HISS predicts that the (001) surface of Pd2Ni (Immm) (12.2 Å film) has a work function φ of 4.17 eV. GGA-PBEsol gives Ga<sub>3</sub>NiMg<sub>2</sub>(010) (Cmcm, orthorhombic) (8.5-Å-thick slab) (remark: doubtful) a N(E) within ~0.2 eV of E<sub>F</sub> of 0.392 states/eV per atom. r2SCAN+rVV10 gives FeGe<sub>5</sub>N<sub>6</sub>O<sub>3</sub> (P1, triclinic) (dopants far apart) (remark: doubtful: it includes the strain energy of another functional's geometry) a pair interaction energy E<sub>int</sub> (negative values indicate attraction) of -0.242 eV. r²SCAN predicts that SrO<sub>3</sub>(010) (Aea2, orthorhombic) (12.9-Å-thick slab) has a calculated direct band gap of 2.939 eV. GGA-PBEsol predicts that substitutional arsenic on the sulfur site (As<sub>S</sub>) (next to 1 Ag, 2 Cr and 1 Ti) in TiCrAgS<sub>4</sub> (I2<sub>1</sub>2<sub>1</sub>2<sub>1</sub>, orthorhombic) (1/16 substitution) has a lattice parameter along the a axis of 7.114 Å, a unit-cell parameter b of 7.298 Å, a cell parameter along the c axis of 9.953 Å, a mean distance between the dopant and its 4 nearest neighbours of 2.473 Å and a relative change in volume per atom of 0.265 %. HSE predicts that Ti3Rh2Pt2 (C2/m) has a N(E) within ~0.2 eV of E<sub>F</sub> of 0.483 states/eV per atom. GGA-PBEsol gives the (10-10) surface of Sn3BiTe4 (R-3m) (5.3 Å film) an E<sub>surf</sub> of 0.25 J m-2. r2SCAN+D3(BJ) gives As substituting for S (next to 3 W) in W3VS6Se2 (Imm2) (1 in 12) a ΔE<sub>sub</sub> of 2.37 eV.